Calculated properties

wurtzite CdS [P63mc] was studied in DFT (PBE), where its cell parameter a equals 4.197 Å, its cell length c equals 6.828 Å, its mass per unit volume equals 4.607 g/cm^3, its mean nearest-neighbour distance equals 2.565 Å and its shortest interatomic contact equals 2.565 Å. As measured, CdS (P63mc) has a = 4.14 Å and a density of 4.82 g/cm³ (greenockite, hexagonal).
In_Al in fcc Al (6.25% In doping) was studied in DFT (PBE), where its cell parameter a equals 4.093 Å, its average bond length at the dopant site (12 nearest neighbors) equals 2.960 Å and its volume change per atom equals 4.005 %.
Within PBE+D3(BJ), I_Te (next to 3 Nb) in trigonal NbWSe₂Te₂ [P3m1] (1 of 8 replaced) is found to have a cell parameter a of 3.452 Å, a cell length c of 13.14 Å, an average bond length at the dopant site (3 nearest neighbors) of 2.818 Å and a volume change per atom of 0.582 %.
Within DFT (PBE), HfZr2CN2 [P3m1] is found to have a cell parameter a of 3.267 Å and a cell length c of 7.984 Å.